Computed values

bare C54-TiSi2(001) slab, (dimethylamino)trimethylsilane adsorbed, cell footprint 1.57 nm², gas pressure set to 10 Pa by transition-state theory on rev-vdW-DF2//r2SCAN+rVV10 (remark: not checked against measurements; includes a rearrangement of the surface; the slab has a lower form) => log10(equilibrium coverage) of the molecularly adsorbed species at 250 °C, as a fraction of sites and with reactions neglected -6.2
Si–O bond cleavage in Si(OH)F2-OSiH3 (a cluster model of SiO2) by NH2O⁻ in aqueous solution, microsolvated by 3 extra waters, 1 mol/L etchant, associative route by ωB97M-V/SMD//B3LYP-D4 (remark: this method missed its lab check) => Δ‡G at 25 °C (greatest increase from the reactants or any preceding local minimum) 74.1 kJ mol⁻¹, log10 of the Eyring rate constant per bond (s⁻¹) at 25 °C and 1 M etchant -0.2
free-standing α-Al2O3 in the corundum structure (R-3c, (10-10) slab, thickness = 12 cation layers), Miller indices refer to a 4.8 × 4.8 × 13.0 Å cell, 2 O per 62 Å² cell on each surface replaced by 2 F each by r2SCAN+rVV10 (remark: not checked against measurements) => Δd_7,8/d_bulk (cation layers counted from the higher-vacuum-level face) -0.4 %, Δd_8,9/d_bulk (cation layers counted from the higher-vacuum-level face) 0.7 %, Δd_9,10/d_bulk (cation layers counted from the higher-vacuum-level face) -1.5 %, Δd_10,11/d_bulk (cation layers counted from the higher-vacuum-level face) 3.8 %, Δd_11,12/d_bulk (cation layers counted from the higher-vacuum-level face) -3.0 %
Ta-terminated rock-salt TaN(111) / hcp Ru(0001) junction, stacking from bottom to top, 3:4 coincidence cell, strain ≤ 0.2%, close-packed rows rotated by 30° from one crystal to the next by PBEsol + Landauer transport (remark: the same calculation in r2SCAN missed its lab check on sharp joins of pure metals; an idealized interface) => Sharvin-corrected specific resistance 0.871 fΩ m², average reflection probability for electrons incident from the lower TaN 59.5 %, mean electron reflectivity seen from the upper Ru 59.0 %, area-normalised Landauer conductance, G/A 0.6807 ×10¹⁵ S/m²
SiI4 adsorbed on the hydrogen-terminated Si0.5Ge0.5(100) surface with a (2×1) dimer reconstruction and a single H on each dimer atom, molecular adsorption, coverage 0.82 nm⁻² by r2SCAN+rVV10 (remark: not checked against measurements; one random arrangement of the alloy) => E_slab+ads − E_slab − E_ads,free -0.48 eV
*CH3CH(CH3)NC(CH3)NC(CH2)CH3 → *CH3CH(CH3)NC(CH3)NC(CH)CH3 + *H on the Co/Si-terminated CoSi(100) facet by optB88-vdW//rev-vdW-DF2 (remark: the same calculation in rev-vdW-DF2 missed its lab check) => activation energy from the adsorbed reactant 1.29 eV
Cu3Au-type Zr3In, r2SCAN lattice parameters and atomic positions by r2SCAN + Boltzmann transport with a constant relaxation time (remark: this method missed its lab check on Hall coefficients for a constant mean free path) => ordinary low-field Hall coefficient R_H at 295 K (negative for electrons) 2.87 ×10⁻¹⁰ m³/C
gaseous TaMe4⁻, triplet, anion of: tetramethyltantalum by ωB97X-D3(BJ) => zero-point energy 3.662 eV
S_N defect in a freestanding h-BN monolayer by r2SCAN+rVV10 (remark: the conduction band edge is a weakly bound state; such values missed their lab check) => donor ionization energy (+/0) 2.52 eV, (0/−) thermodynamic transition level below the conduction band edge 0.90 eV
atomistic model 3 of SiO2 on the (001) surface of silicon, Si atom (bonded to 2 O at 1.65 to 1.66 Å and 2 Si at 2.31 to 2.35 Å; 0.7 Å from the defect's centre; 0.9 Å into the Si from the interface) at a regular Si-Si bond with added F (charge -1; 0.4 Å into the Si from the interface) in a stack by PBEsol ΔSCF on HSE06 geometries (remark: atoms' shifts narrowly missed their lab check; one small model of the interface; the passivant doesn't stay bonded at the defect; the named bond stays whole, and another breaks; the frozen core made Si's shifts 12% too large in test molecules) => ΔE_B(Si 2p) relative to the same atom in the defect-free system -0.28 eV, initial-state part of the defect-induced Si 2p BE shift (same atom, with vs. without the defect) -0.26 eV, final-state component of the Si 2p CLS vs. the same atom in the defect-free cell -0.02 eV
CH3C adlayer on the Si-terminated MoSi2(112) surface (tetragonal phase), slab cell with a surface area of 1.24 nm² by r2SCAN+rVV10//rev-vdW-DF2 (remark: not checked against measurements) => mean formation energy per adsorbate at 0.8 per nm², against CH4(g) and H2(g) 1.54 eV, mean formation energy per adsorbate at 2.4 per nm², against CH4(g) and H2(g) 1.50 eV, mean formation energy per adsorbate at 9.7 per nm², against CH4(g) and H2(g) 2.43 eV
(3-aminopropyl)triethoxysilane adsorbed on amorphous Si3N4 with 4.3 NH2 and 4.3 NH per nm², coverage 0.43 per nm², intact by RPBE-D3//r2SCAN+rVV10 (remark: not checked against measurements; one small patch, and a learned potential made the glass; the surface is metastable, as it has a lower form; a bond of the surface opens) => E_slab+ads − E_slab − E_ads,free -1.32 eV
W substituting for In close to the interface between amorphous Al2O3 and bixbyite In2O3(001), 0.9 Å away from interface 1, within the bixbyite In2O3 by DFT-r2SCAN (remark: one site in one model; one charge is only metastable; the same calculation in HSE06 missed its lab check) => +3/+2 transition level above the VBM of bixbyite In2O3 1.87 eV
quartz-type GeO2, hydrogen interstitial (H_i), atoms exchanged with reservoirs of the pure elements by r2SCAN with HSE06 band edges (remark: not checked against measurements) => midgap formation energy -0.58 eV, favoured charge state with the Fermi energy at the middle of the band gap 1 e
interstitial H in a stack of monoclinic HfO2(010) between W(110) electrodes with 5.6 more O per nm², in m-HfO2, 10.4 Å from the electrode surface plane at interface 1, areal density 9.4×10¹³ cm⁻² by DFT-HSE06 (remark: one site in one model) => charge state adopted at the electrode's Fermi energy 1 e, Bader electrons gained by the electrode from the defect 0.39, nearest-neighbour distance of the H atom (H–O) 0.970 Å, atoms-in-molecules (AIM) net charge on the hydrogen atom 0.60 e
HfO2 (space group Pca21), interstitial Au by DFT-r2SCAN (remark: the guest may have taken a host atom's site; this charge state isn't settled) => gold Bader net charge at a total defect charge of -3 -1.02 e
CH3C(CH2)OH adsorbed on Al-terminated RuAl(100) by rev-vdW-DF2 (remark: this method missed its lab check on binding energies) => adsorption free energy in the harmonic approximation at 200 °C and 10 Pa -0.02 eV, adsorption free energy in the harmonic approximation at 300 °C and 10 Pa 0.26 eV, adsorption free energy in the harmonic approximation at 400 °C and 10 Pa 0.54 eV
the reaction CH3CHCH2* → CH3CHCH* + H* on Ir(111) by RPBE//rev-vdW-DF2 => activation energy from the adsorbed reactant 0.36 eV, TS energy vs. gas-phase reactant -0.01 eV
gas-phase reaction GaH3(NH3) → GaH3 + NH3 by a collision-limit estimate on ωB97M(2)//PBE0-D3(BJ) (remark: not checked against measurements) => log10 of the upper limit to the high-pressure-limit rate constant (s⁻¹) at 200 °C 7.3, log10 of the upper limit to the high-pressure-limit rate constant (s⁻¹) at 300 °C 8.9, log10 of the upper limit to the high-pressure-limit rate constant (s⁻¹) at 400 °C 10.0
reaction H2* + I* → HI* + H* on Al-terminated γ-TiAl(110) by optB88-vdW//rev-vdW-DF2 (remark: not checked against measurements) => reaction energy at infinite separation of the adsorbed species 0.70 eV
Ti,C-codoped wurtzite AlN with 8.33% of the cation sites occupied by Ti and 8.33% of the anion sites by C, zero external stress, random alloy modelled by one Al44Ti4C4N44 SQS by DFT-PBEsol (remark: not checked against measurements) => lattice constant a 3.146 Å, cell length c 4.979 Å
wz-AlN:B,La with 12.5% B and 12.5% La as percentages of all cation sites, zero external stress, random alloy modelled by one Al36B6La6N48 SQS by DFT-HSE06 (remark: not checked against measurements) => lattice constant a 3.208 Å, cell length c 5.034 Å
self-trapped holes (a peroxide at charge +2) in amorphous In-Ga oxide (In:Ga = 2:1), on atoms within a few Å of an O site at the top of the valence band, originally bonded to In at 2.02 Å, In at 2.07 Å, In at 2.14 Å, Fermi level at the conduction band minimum, against the perfect film by HISS (remark: a learned potential made the glass; not checked against measurements, and a related check on crystals missed; one site in one model) => formation energy in charge state +2 3.71 eV
OSG (SiCOH) with one methyl group per three Si atoms (modeled as Si30C10O55H30), one Kr atom, transition state at the bottleneck of one cell, ring of 12 Si and 12 O atoms, centered 1.58 Å from the nearest atom of the unperturbed glass, shortest contact Kr–H 2.65 Å by r2SCAN+rVV10 (remark: the glass is a bond-switching model) => Kr Bader charge 0.01 e, maximum displacement magnitude among the glass matrix atoms 1.84 Å, strain energy of the glass network 0.61 eV
a free-standing (100) film of 6 cation layers cut from body-centred tetragonal (P42/mnm) GaN, indexed on a 5.5 × 5.5 × 3.2 Å cell, bare by r2SCAN+rVV10 (remark: not checked against measurements) => avg. bond length of surface N (CN = 3) 1.85 Å, average q_Bader of surface N bound to 3 cations -1.56 e, avg. bond length of surface N (CN = 4) 1.95 Å, average q_Bader of surface N bound to 4 cations -1.61 e
α-cristobalite SiO2(101) with 4.9 F per nm², etch step (*O)SiF3 + HF(g) + HF(g) → *OH + HF(g) + SiF4(g) (HF breaking the last Si-O back bond, with a second HF as the proton's relay; once the site has reacted with 2 HF), 1.63 nm² cell by HSE06-D3(BJ)//r2SCAN+rVV10 (remark: not checked against measurements; a lower adsorbed state, with the proton already passed, may exist) => E_coads (both molecules before reaction, negative when bound) -0.83 eV
AlN, gold on the aluminum site (Au_Al), ground-state configuration in each charge state by DD-r2SCAN (remark: not checked against measurements) => P_min (q = -1, E_F at VBM), lowest principal value of the elastic dipole tensor P_ij (P > 0 for expansion) 5.9 eV, middle of the three eigenvalues of the elastic dipole P, charge state q = -1, Fermi level pinned at the VBM, P > 0 for expansion 19.0 eV, largest elastic dipole eigenvalue at charge -1, Fermi energy at the valence-band maximum (positive if the lattice expands) 19.0 eV
O interstitial defect in amorphous InGaZnO4, at a site where it rests at charge 0 as a peroxide ion, with O bonded to Ga at 1.86 Å, and O bonded to Zn at 2.01 Å, In at 2.15 Å, Fermi level at the conduction band minimum, against ½O2 by DFT-r2SCAN (remark: a learned potential made the glass; not checked against measurements, and a related check on crystals missed; a single hole may be bound too weakly; one site in one model) => formation energy in charge state -1 0.11 eV
amorphous phase of In-Ga-Zn-O with 4:2:3 cation stoichiometry, In atom (bonded to 6 O; 3.09 Å from the defect) at interstitial H (charge +1; as a hydroxyl; nearest metals Ga at 2.3 Å, Zn at 2.4 Å, Ga at 2.8 Å, In at 3.1 Å and Zn at 3.2 Å) by DFT-r2SCAN (remark: not checked against measurements; a learned potential made the glass; without the cell's charged background, about 0.2 eV higher per unit of positive charge; with the core hole its sign may differ) => initial-state In 1s core-level binding energy shift relative to the In average in the defect-free film 0.25 eV, change in the atom's initial-state In 1s binding energy on introducing the defect 0.02 eV
bilayer of α-In2Se3 (fourfold side down) on α-In2Se3 (fourfold side up) in AcBbA AbBcA stacking, in-plane lattice strained -4% along both axes, site letters run upward, cations lowercase and anions uppercase by rev-vdW-DF2 (remark: not checked against measurements; a layer's own planes slip at some shifts, so it may keep its form only by symmetry; sensitive to the choice of valence shells) => stacking energy relative to AcBbA BcCaB 77.16 meV per unit cell, spacing of the atomic planes bounding the van der Waals gap 3.778 Å
wurtzite CdSe (space group P63mc), interstitial Ru by DD-RSH-CAM => nearest-neighbour Ru–Se distance, charge state +3 2.55 Å, nearest-neighbour Ru–Se distance, charge state +2 2.69 Å, nearest-neighbour Ru–Se distance, charge state +1 2.88 Å
gas-phase protolysis Al(CH3CH(CH3)O)(CH3)2 + HI → Al(CH3)2I + CH3CH(CH3)OH by PBE0-D3(BJ)//ωB97X-D3(BJ) => Δ_rH(298 K) -23.1 kJ mol⁻¹